Computed values

With DFT-r2SCAN, we obtain for brannerite-type thorium titanate (ε_[001] = +3%, uniaxial) a longest Th bond length in the first coordination shell of 2.405 Å and an average Poisson strain of -0.657 %.

With DFT-PBEsol, we obtain for Cs2LiAsI6 in P4/mmm a lattice constant a of 5.704 Å, a c of 11.96 Å, a D_calc of 4.734 g/cm3, a mean nearest-neighbor separation of 3.048 Å, a d_min(Li–first shell) of 2.852 Å and a longest Li bond length in the first coordination shell of 3.162 Å.

With DFT-PBEsol, we obtain for SbNbO4 in Pnna a formation energy per atom of -2.24 eV/atom.

Calculations on K4CuCrS4 in I222 with PW91 (remark: doubtful: it includes the strain energy of another functional's geometry) yield a formation energy per atom of -0.90 eV/atom.

With GFN1-xTB (tight binding), we obtain for ordered Si0.5Ge0.25Sn0.25 in R3m ((10-10) biaxial strain, ε = -3%) a strain energy per atom of 18.70 meV atom⁻¹ and an average in-plane stress (σ_xx + σ_yy)/2 (tensile > 0) of -3.959 GPa.

Calculations on baria in P4/nmm with r²SCAN+rVV10 yield a V/N of 20.5 A^3/atom.

With DFT-PBEsol, we obtain for B4NPSb2 in R3m a V/N of 13.4 A^3/atom.

Calculations on ordered CdS0.125Se0.5Te0.375 in P3m1 ((0001) biaxial strain, ε = -1%) with DFT-PBE yield a strain energy per atom of 1.720 meV atom⁻¹ and an average in-plane stress (σ_xx + σ_yy)/2 (tensile > 0) of -0.726 GPa.